DFT results

According to rev-vdW-DF2, the reaction Co(Me-amd)2* + H* → Co(Me-amd)* + HMe-amd* on Co(0001) (HMe-amd: N,N'-dimethylacetamidine, Me-amd: N,N'-dimethylacetamidinate) has a transition-state Co–N bond length for the bond being broken of 3.67 Å, a length of the forming N-H bond in the transition state of 1.38 Å, an absolute value of the transition-state imaginary frequency, frozen slab of 1144 cm-1, a net Bader charge of the adsorbate at the transition state of -0.70 e and a ΔZPE‡ (forward) of -0.11 eV.